First-principles data

compound, symmetry, case, functional, result
GaAlAsSb, P3m1, -, PET-MAD-S 1.6 (machine-learned potential), K0 59 GPa
MgZnO2, Cmmm, "+1.6% biaxial strain in the (001) plane, other dimensions held", r2SCAN, strain energy Es 4.770 meV atom⁻¹; mean biaxial stress (tension positive) 3.760 GPa